NbPtS2Se2 (space group Pm), at 3 GPa
functional: rev-vdW-DF2
density of states within about 0.2 eV of the Fermi level: 0.466 states/eV per atom

Ag3PO4 (space group No. 215)
functional: PBEsol+D3(BJ)
density of states within about 0.2 eV of the Fermi level: 0.105 states/eV per atom

Mo3NbC2N2 (space group No. 166)
functional: r2SCAN meta-GGA
density of states within about 0.2 eV of the Fermi level: 0.548 states/eV per atom

Pb4Se5S (space group No. 12)
functional: DFT (PBEsol)
density of states within about 0.2 eV of the Fermi level: 0.343 states/eV per atom

Hg2Sn2SeTe3 (space group No. 12)
functional: DFT-LDA
density of states within about 0.2 eV of the Fermi level: 0.374 states/eV per atom

FeIr3Ni2 intermetallic (space group No. 65), same cell size and shape as FeCo3Ni2
functional: DFT-LDA
density of states within about 0.2 eV of the Fermi level: 1.044 states/eV per atom
spin polarisation near the Fermi level: -3.43 %
largest spin moment on one atom: 1.520 μB

cobalt platinum nickel silicide (CoPtNiSi3) (space group No. 25), ε_biax = +0.5% in the (100) plane
functional: r2SCAN meta-GGA
density of states within about 0.2 eV of the Fermi level: 0.518 states/eV per atom
energy relative to the unstrained cell: 0.148 meV/atom
mean in-plane stress, positive in tension: 0.416 GPa

NbIr intermetallic (space group No. 123)
functional: HSEsol
density of states within about 0.2 eV of the Fermi level: 0.613 states/eV per atom
mean Fermi velocity: 8.465 10⁵ m/s

TaAsTe (space group No. 129), same cell size and shape as TaAsSe
functional: SCAN
density of states within about 0.2 eV of the Fermi level: 0.713 states/eV per atom

IrTi7 (space group Fmmm)
functional: r2SCAN meta-GGA
density of states within about 0.2 eV of the Fermi level: 1.567 states/eV per atom
energy relative to the Fm-3m structure: -47.43 meV/atom

PdAg intermetallic (space group No. 59)
functional: DFT-LDA
remark: doubtful: the average over energy may be far from the value at the Fermi level itself, and can even change the other way
density of states within about 0.2 eV of the Fermi level: 0.650 states/eV per atom

W5Co intermetallic (space group No. 65), under uniaxial strain of -0.75% in the [100] direction
functional: DFT (PBEsol)
density of states within about 0.2 eV of the Fermi level: 0.853 states/eV per atom
spin polarisation near the Fermi level: -31.94 %
largest spin moment on one atom: 1.246 μB
energy relative to the unstrained cell: 0.857 meV/atom
uniaxial stress, positive in tension: -2.442 GPa

Mo7Ni intermetallic (space group No. 229), same cell size and shape as Ta7Ni
functional: r2SCAN meta-GGA
density of states within about 0.2 eV of the Fermi level: 0.873 states/eV per atom
largest spin moment on one atom: 0.000 μB

Pd7Sn3 intermetallic (space group No. 12), under biaxial strain of +3% in the (001) plane, other dimensions fixed
functional: r²SCAN+SOC
density of states within about 0.2 eV of the Fermi level: 0.415 states/eV per atom

Mg2LaAu2Ga2 (space group R-3m), on the lattice of Mg2HfAu2Ga2
functional: DFT-LDA
density of states within about 0.2 eV of the Fermi level: 0.565 states/eV per atom

Ta5Mn3 intermetallic (space group No. 123)
functional: DFT (PBEsol)
density of states within about 0.2 eV of the Fermi level: 0.370 states/eV per atom